## monoclinic LiGaSiO₄ (C2/m), at p = 12 GPa
PBE0@PBE results
theoretical E_g^dir: 6.906 eV